Computed values

We ran HSE06 on a (100)-cut slab of ScZr2Co (about 9 Å thick (on the ordered crystal's own axes), with Fe for the outermost Co) and found that its density of states N(E) averaged over approximately EF ± 0.2 eV is 0.554 states/eV per atom, its spin polarisation near the Fermi level is -11.00 % and its maximum local spin moment is 2.516 Bohr magnetons. When a V_O (q = 0) center (site 2 of 2) in La2RuIrP2O2 in No. 115 (32-atom cell) is calculated with r2SCAN+rVV10, the density of states N(E) averaged over approximately EF ± 0.4 eV is 0.253 states/eV per atom. We ran r2SCAN on a V_Co (q = 0) center (site 2 of 6) in Nb3MoCo8 in No. 8 (36-atom cell, from the pure elements) (remark: doubtful: it includes the strain energy of another functional's geometry) and found that its formation energy is 1.61 eV. When a neutral Ta-on-Al antisite (site 1 of 2) in TaIr5Al4 in P4/mmm (40-atom cell) is calculated with r2SCAN+SOC, the density of states N(E) averaged over approximately EF ± 0.4 eV is 0.223 states/eV per atom. We ran LDA on Ti2NiAs in No. 11 (remark: doubtful: it includes the strain energy of another functional's geometry) and found that its formation energy from the elements is -0.74 eV/atom. We ran rVV10 on a nanosheet of Sn2InSbTe5 in No. 36 (2 layers) and found that its electron affinity χ is 3.85 eV. We ran PBEsol on Mn substituting for Mg (7-fold site) in Ba2Mg6Sn3 in P31m (1 in 18) and found that its density of states N(E) averaged over approximately EF ± 0.4 eV is 0.393 states/eV per atom, its spin polarisation near the Fermi level is -2.06 %, its total magnetization of the cell is 3.822 Bohr magnetons and its maximum local spin moment is 4.045 Bohr magnetons. We ran PBEsol on an Y_Fe (q = 0) center in YFeB in No. 129 (24-atom cell, from the pure elements) and found that its formation energy is 4.33 eV. We ran GFN1-xTB (tight binding) on V2N (divanadium nitride) in No. 136 and found that its mean atomic volume is 10.4 Å^3/atom. When a (001) slab of Ni2Cu in No. 15 (4.0 Å film) is calculated with r2SCAN+rVV10, the electron work function is 4.90 eV. We ran vdW-DF3-opt2 on a (10-10) slab of Sc3RhAl3Si2 in No. 189 (17.1 Å film) and found that its electron work function is 3.68 eV. When CsRbMgMnF6 in Pmmm is calculated with rSCAN, the magnetization M is 0.50 μ_B/atom. We ran HSE06 on a V_Ca (q = 0) center (site 1 of 3) in Ca5Mg4Al in No. 123 (40-atom cell) and found that its density of states N(E) averaged over approximately EF ± 0.4 eV is 0.617 states/eV per atom. We ran HSE06 on a (010) slab of Sc2FeSi2 in No. 12 (3.9 Å film) and found that its computed band gap is 0.00 eV. When a V_Si (q = 0) center (site 2 of 5) in Si5C in No. 164 (36-atom cell, Si-rich) is calculated with SevenNet-l3i5 (machine-learned potential), the formation energy is 1.22 eV. We ran r2SCAN on a Ge_V center in YVO4 (yttrium orthovanadate) in No. 141 (1 in 6) and found that its substitution energy E_sub is 5.57 eV.